We ran RPA@r2SCAN on Ni2CuIn (P4/mmm) and found that its ΔHf is -0.1 eV per atom.

When Sr2NaAuO4 (P4/mmm) is calculated with M06-HF, the calculated Eg (direct) is 9.639 eV.

We ran optB88-vdW on PbMn₄Sc₄Si₃ (I4mm, no. 107) (nonmagnetic calculation) (remark: doubtful: it includes the strain energy of another functional's geometry) and found that its energy relative to the FM-initialized state is 13.42 meV per Mn atom.

When Cr₂MnGeS₆ (R3, no. 146) (R3-ordered, unlike-pair fraction 38%) is calculated with PET-OMat-S (machine-learned potential), the bulk modulus B is 58 GPa.